Simulation summary

At the PBEsol ΔSCF on r²SCAN+rVV10 geometries level, a C atom (in C9H9O3Ru; bonded to 3 H and C) of the adsorbed product of the step Ru(dmbd)(CO)3 → C9H9O3Ru* + H* (Ru(dmbd)(CO)3 dissociates at a C-H bond of one of the diene's methyls; dmbd = 2,3-dimethylbutadiene) on bare (111)-oriented platinum surface (surface coverage 0.94 nm⁻²) (remark: its lab check passed, but had no case like this; the program warned about the relaxation's electronic state; the product may have lower forms) shows a C 1s core-electron binding energy (CEBE) from E_F on a scale anchored to one measured line of 283.99 eV.